First-principles data

crystal	case	method	remark	rising-edge energy at 0.25 Mb in the O K-edge absorption spectrum [eV]	O K-edge XAS centroid (528–548 eV) [eV]	energy of the absorption maximum in the single-peaked O K-edge spectrum [eV]
amorphous InGaZnO4 of low density (5.24 g/cm³)	O atom (neighbours Ga at 1.83 Å (which has 4 O), Ga at 1.83 Å (4 O), In at 2.20 Å (6 O)), defect-free, quenched sample 3, 1 eV broadening, energy scale calibrated to ZnO's measured peak	LAK with a full core hole on r²SCAN geometries	such values missed their lab check; a learned potential made the glass	532.47	538.49	534.4